CsLiSnBr5Cl [P1, No. 1] by r²SCAN => largest normal-mode wavenumber at the simulation cell's Brillouin-zone center 281.2 1/cm, mixing energy relative to CsLiSnCl6 and CsLiSnBr6 in the P312 structure -0.582 meV/atom
CsTlCu2Br3Cl [P1, No. 1] by HSE (remark: doubtful: it relaxed to a cell whose proportions differ from the given one's by over 8%) => largest normal-mode wavenumber at the simulation cell's Brillouin-zone center 361.4 1/cm, mixing energy relative to CsTlCu2Cl4 and CsTlCu2Br4 in the I222 structure -0.994 meV/atom
Al4Se3SCl4 [P1, No. 1] by HSE06+D3 => largest normal-mode wavenumber at the simulation cell's Brillouin-zone center 571.6 1/cm, mixing energy relative to AlSCl and AlSeCl in the C2/m structure 1.562 meV/atom
NiCu2 [Cmcm, No. 63], on the lattice of TiCu2 by EAM (force field) (remark: doubtful: it relaxed to a cell whose proportions differ from the given one's by over 8%) => largest normal-mode wavenumber at the simulation cell's Brillouin-zone center 190.3 1/cm
Cu2GaAlS4 [I-4, No. 82] by HSE => largest normal-mode wavenumber at the simulation cell's Brillouin-zone center 437.7 1/cm
ZnCdAt4 [P2/m] by PET-MAD-S 1.6+D3(BJ) (machine-learned potential) => largest normal-mode wavenumber at the simulation cell's Brillouin-zone center 146.6 1/cm, mixing energy relative to CdAt2 and ZnAt2 in the P-3m1 structure 5.630 meV/atom
CdInSbS [Cm, No. 8] by MACE-MPA-0 (machine-learned potential) => largest normal-mode wavenumber at the simulation cell's Brillouin-zone center 255.1 1/cm
Zr3Se2S [R32, No. 155] by DFT-LDA => largest normal-mode wavenumber at the simulation cell's Brillouin-zone center 308.1 1/cm, mixing energy relative to ZrS and ZrSe in the P-6m2 structure 19.63 meV/atom
Tl2CuAgS2 [P-4m2, No. 115] by rVV10 => largest normal-mode wavenumber at the simulation cell's Brillouin-zone center 244.4 1/cm
K2CuAs [Cmcm, No. 63] by PET-OMat-S (machine-learned potential) => largest normal-mode wavenumber at the simulation cell's Brillouin-zone center 262.7 1/cm
YGe [P21/m, No. 11] by PET-OMat-S (machine-learned potential) => largest normal-mode wavenumber at the simulation cell's Brillouin-zone center 203.1 1/cm
MgCdV2O7 [C2] by DFT-LDA => largest normal-mode wavenumber at the simulation cell's Brillouin-zone center 913.9 1/cm
Cs2NaLi3F6 [C2, No. 5] by GGA-PBEsol => largest normal-mode wavenumber at the simulation cell's Brillouin-zone center 518.9 1/cm
In2GaAlSb3As [P1, No. 1] by HSE => largest normal-mode wavenumber at the simulation cell's Brillouin-zone center 329.7 1/cm, mixing energy relative to In3AlSb3As and Ga3AlSb3As in the Cm structure 2.252 meV/atom
CoNi2MgC [P4/mmm, No. 123] by r²SCAN (remark: doubtful: a missing or small moment may come from starting with too little spin, or none) => largest normal-mode wavenumber at the simulation cell's Brillouin-zone center 809.8 1/cm
Pb2Sn2Te2SSe [Cm, No. 8] by GGA-PBEsol => largest normal-mode wavenumber at the simulation cell's Brillouin-zone center 164.2 1/cm, mixing energy relative to Pb2Sn2S3Se and Pb2Sn2Te3Se in the Cm structure 16.46 meV/atom
AlGa4N4P [Cm] by r²SCAN => largest normal-mode wavenumber at the simulation cell's Brillouin-zone center 703.9 1/cm, mixing energy relative to Al5N4P and Ga5N4P in the Imm2 structure -22.93 meV/atom
LiMgGaO3 [Imm2, No. 44] by HSE => largest normal-mode wavenumber at the simulation cell's Brillouin-zone center 619.9 1/cm
Si3GeN4O2 [P1, No. 1] by GGA-PBEsol => largest normal-mode wavenumber at the simulation cell's Brillouin-zone center 1046 1/cm, mixing energy relative to Si2N2O and Ge2N2O in the Cmc21 structure 1.738 meV/atom
NiPtCu2 [C2/m, No. 12] by SevenNet-0 (machine-learned potential) => largest normal-mode wavenumber at the simulation cell's Brillouin-zone center 284.7 1/cm
LaY3Se6 [Fdd2, No. 43] by HSE => largest normal-mode wavenumber at the simulation cell's Brillouin-zone center 229.9 1/cm, mixing energy relative to La2Se3 and Y2Se3 in the Fddd structure 19.49 meV/atom
ZrRuCo2C [P4/mmm, No. 123] by r²SCAN => largest normal-mode wavenumber at the simulation cell's Brillouin-zone center 775.6 1/cm
Li2PbGeTe2SSe [Cm] by r²SCAN => largest normal-mode wavenumber at the simulation cell's Brillouin-zone center 359.5 1/cm, mixing energy relative to Li2PbGeS3Se and Li2PbGeTe3Se in the Cm structure 12.27 meV/atom
Li3SbSeS3 [Cm] by r²SCAN => largest normal-mode wavenumber at the simulation cell's Brillouin-zone center 382.2 1/cm, mixing energy relative to Li3SbS4 and Li3SbSe4 in the I-42m structure 1.733 meV/atom
InBiS3 [Pnma, No. 62] by r²SCAN => largest normal-mode wavenumber at the simulation cell's Brillouin-zone center 317.7 1/cm
Ag3Al2GaS6 [P31m] by r²SCAN => largest normal-mode wavenumber at the simulation cell's Brillouin-zone center 416.0 1/cm, mixing energy relative to AgAlS2 and AgGaS2 in the P3m1 structure 1.581 meV/atom
BaSrO4 [Amm2, No. 38] by r²SCAN => largest normal-mode wavenumber at the simulation cell's Brillouin-zone center 922.1 1/cm
CsTaF3 [Pm-3m, No. 221] by GAM (remark: doubtful: the cells may be in different spin or electronic states, so their differences needn't come from the stated change) => largest normal-mode wavenumber at the simulation cell's Brillouin-zone center 329.6 1/cm
AgMgAlTe3 [Cm] by GGA-PBEsol => largest normal-mode wavenumber at the simulation cell's Brillouin-zone center 328.0 1/cm
TiTaMnRu [Cmm2, No. 35] by PET-OMat-S (machine-learned potential) => largest normal-mode wavenumber at the simulation cell's Brillouin-zone center 318.9 1/cm
Sc4S3O4 [Amm2] by r²SCAN => largest normal-mode wavenumber at the simulation cell's Brillouin-zone center 601.1 1/cm
TaRuNiCu [P-1, No. 2] by SevenNet-0 (machine-learned potential) (remark: doubtful: it relaxed to a cell whose proportions differ from the given one's by over 8%) => largest normal-mode wavenumber at the simulation cell's Brillouin-zone center 209.1 1/cm